Compound  Symmetry  Functional  Spin moment of Eu [μB]
LiEuPSe4  Ama2, #40  HSEsol  6.91